Calculations on Mg3Y2Zr (P4/mmm) with DFT-PBEsol yield a resistivity ρ at 300 K of 106 μΩ·cm.